Calculated properties

Formula; Case; Theory; Remark; Electron-impact ionization rate coefficient (Maxwellian electrons, kT = 2 eV) [m³/s]; Electron-impact ionization rate coefficient (Maxwellian electrons, kT = 3 eV) [m³/s]; Electron-impact ionization rate coefficient (Maxwellian electrons, kT = 5 eV) [m³/s]; Electron-impact ionization rate coefficient (Maxwellian electrons, kT = 10 eV) [m³/s]
gaseous Nb(SiH3)F4; name: tetrafluoro(silyl)niobium; binary-encounter-Bethe (BEB) theory on Hartree-Fock orbitals with an ωB97M-V threshold; "not checked against measurements; Hartree-Fock's electronic state may differ from DFT's"; 1.2e-16; 1.1e-15; 8.9e-15; 5.7e-14
gaseous VBr; name: vanadium monobromide; binary-encounter-Bethe (BEB) theory on Hartree-Fock orbitals with an ωB97M-V threshold; "not checked against measurements; its ionization threshold is unsure; Hartree-Fock's electronic state may differ from DFT's"; 7.9e-16; 4.5e-15; 2.1e-14; 8.2e-14
gaseous HfBr; name: hafnium monobromide; binary-encounter-Bethe (BEB) theory on Hartree-Fock orbitals with an ωB97M-V threshold; "not checked against measurements; its ionization threshold is unsure; Hartree-Fock's electronic state may differ from DFT's"; 1.4e-15; 6.8e-15; 2.9e-14; 1e-13
gaseous HfEt; name: ethylhafnium; binary-encounter-Bethe (BEB) theory on Hartree-Fock orbitals with an ωB97M-V threshold; "not checked against measurements; its ionization threshold is unsure; Hartree-Fock's electronic state may differ from DFT's"; 2.3e-15; 9.7e-15; 3.7e-14; 1.2e-13
gaseous NbH5; name: niobium pentahydride; binary-encounter-Bethe (BEB) theory on Hartree-Fock orbitals with an ωB97M-V threshold; "not checked against measurements; Hartree-Fock's electronic state may differ from DFT's"; 1.9e-16; 1.8e-15; 1.2e-14; 6e-14
gaseous Ta(O)Me3; name: trimethyloxotantalum; binary-encounter-Bethe (BEB) theory on Hartree-Fock orbitals with an ωB97M-V threshold; "not checked against measurements; Hartree-Fock's electronic state may differ from DFT's"; 2.6e-16; 2.4e-15; 1.7e-14; 9.6e-14
gaseous CCl2Br; name: bromodichloromethyl radical; binary-encounter-Bethe (BEB) theory on Hartree-Fock orbitals with an ωB97M-V threshold; not checked against measurements; 3.1e-16; 2.4e-15; 1.5e-14; 8.1e-14
gaseous TaCl2(NH2); name: amidodichlorotantalum; binary-encounter-Bethe (BEB) theory on Hartree-Fock orbitals with an ωB97M-V threshold; "not checked against measurements; Hartree-Fock's electronic state may differ from DFT's; a ground state's spin is unsure; spin-contaminated"; 7.3e-16; 4.3e-15; 2.3e-14; 1e-13
gaseous Rh(NH2)(OAc)2; name: bis(acetato)(amido)rhodium; binary-encounter-Bethe (BEB) theory on Hartree-Fock orbitals with an ωB97M-V threshold; "not checked against measurements; its ionization threshold is unsure; Hartree-Fock's electronic state may differ from DFT's"; 3.6e-16; 2.9e-15; 2e-14; 1.2e-13
gaseous Ti(OiPr)4; name: tetraisopropoxotitanium (TTIP); binary-encounter-Bethe (BEB) theory on Hartree-Fock orbitals with an ωB97M-V threshold; "not checked against measurements; Hartree-Fock's electronic state may differ from DFT's"; 4.7e-16; 4.7e-15; 3.8e-14; 2.3e-13
gaseous AuS; name: gold monosulfide; binary-encounter-Bethe (BEB) theory on Hartree-Fock orbitals with an ωB97M-V threshold; "not checked against measurements; Hartree-Fock's electronic state may differ from DFT's"; 4.2e-16; 3e-15; 1.7e-14; 7.6e-14
gaseous Ge(OH)(hfac); name: (hexafluoroacetylacetonato)(hydroxo)germanium; binary-encounter-Bethe (BEB) theory on Hartree-Fock orbitals with an ωB97M-V threshold; not checked against measurements; 2.1e-16; 1.8e-15; 1.4e-14; 8.9e-14
gaseous TeHCl; name: chlorohydridotellurium; binary-encounter-Bethe (BEB) theory on Hartree-Fock orbitals with an ωB97M-V threshold; not checked against measurements; 4.3e-16; 2.9e-15; 1.6e-14; 7.3e-14
gaseous Ru(allyl)Cl(CO)3; name: (allyl)tricarbonylchlororuthenium; binary-encounter-Bethe (BEB) theory on Hartree-Fock orbitals with an ωB97M-V threshold; "not checked against measurements; Hartree-Fock's electronic state may differ from DFT's"; 4.8e-16; 3.9e-15; 2.5e-14; 1.4e-13
gaseous TaF5(AsH3); name: (arsine)pentafluorotantalum; binary-encounter-Bethe (BEB) theory on Hartree-Fock orbitals with an ωB97M-V threshold; "not checked against measurements; Hartree-Fock's electronic state may differ from DFT's"; 5.9e-17; 7.4e-16; 7.2e-15; 5.3e-14
gaseous ZrMeCl3; name: trichloro(methyl)zirconium; binary-encounter-Bethe (BEB) theory on Hartree-Fock orbitals with an ωB97M-V threshold; "not checked against measurements; Hartree-Fock's electronic state may differ from DFT's"; 2.1e-16; 2.3e-15; 1.8e-14; 1e-13
gaseous Mo(MeCp); name: (methylcyclopentadienyl)molybdenum; binary-encounter-Bethe (BEB) theory on Hartree-Fock orbitals with an ωB97M-V threshold; "not checked against measurements; Hartree-Fock's electronic state may differ from DFT's"; 2.3e-15; 1e-14; 4.2e-14; 1.6e-13
gaseous SiH3Me; name: methylsilane; binary-encounter-Bethe (BEB) theory on Hartree-Fock orbitals with an ωB97M-V threshold; not checked against measurements; 1.1e-16; 1.1e-15; 8.9e-15; 5.1e-14
gaseous Ti(OMe)3; name: trimethoxotitanium; binary-encounter-Bethe (BEB) theory on Hartree-Fock orbitals with an ωB97M-V threshold; "not checked against measurements; Hartree-Fock's electronic state may differ from DFT's"; 3.7e-16; 2.7e-15; 1.8e-14; 9.9e-14
gaseous InF3(CO); name: carbonyltrifluoroindium; binary-encounter-Bethe (BEB) theory on Hartree-Fock orbitals with an ωB97M-V threshold; not checked against measurements; 2.2e-17; 3.5e-16; 4.1e-15; 3.4e-14
gaseous InH(NH2); name: amidohydridoindium; binary-encounter-Bethe (BEB) theory on Hartree-Fock orbitals with an ωB97M-V threshold; not checked against measurements; 5e-16; 2.8e-15; 1.4e-14; 5.9e-14
gaseous MoCl2; name: molybdenum dichloride; binary-encounter-Bethe (BEB) theory on Hartree-Fock orbitals with an ωB97M-V threshold; "not checked against measurements; Hartree-Fock's electronic state may differ from DFT's"; 2.9e-16; 2.5e-15; 1.6e-14; 8.2e-14
gaseous LiMe; name: methyllithium; binary-encounter-Bethe (BEB) theory on Hartree-Fock orbitals with an ωB97M-V threshold; not checked against measurements; 7.4e-16; 3.8e-15; 1.7e-14; 6.2e-14
gaseous WMe6; name: hexamethyltungsten; binary-encounter-Bethe (BEB) theory on Hartree-Fock orbitals with an ωB97M-V threshold; "not checked against measurements; Hartree-Fock's electronic state may differ from DFT's"; 5.5e-16; 4.5e-15; 3e-14; 1.6e-13